First-principles data

crystal & symmetry & system & functional & remark & result \\
\hline
Ti$_{2}$NbCN$_{2}$ & P$\bar{3}$m1 & (0001) biaxial strain, ε = -4.5% & GGA-PBEsol & doubtful: the k-mesh, or the interpolation on it, may be too coarse & density of states within about 0.2 eV of the Fermi level 0.367 states/eV per atom \\
Fe & Fm-3m & - & GGA-PBE & doubtful & density of states within about 0.2 eV of the Fermi level 1.610 states/eV per atom; mean Fermi velocity 3.754 10⁵ m/s \\
AgIn$_{3}$ & I4/mmm & - & r2SCAN+rVV10 & - & density of states within about 0.2 eV of the Fermi level 0.397 states/eV per atom; mean Fermi velocity 13.19 10⁵ m/s \\
TiNbCo$_{4}$ & F$\bar{4}$3m & (001) biaxial strain, ε = +1.5% & GGA-PBE & - & density of states within about 0.2 eV of the Fermi level 1.483 states/eV per atom; spin polarisation near the Fermi level -15.30 %; largest spin moment on one atom 0.468 μB; energy relative to the unstrained cell 5.785 meV/atom; mean in-plane stress, positive in tension 4.925 GPa \\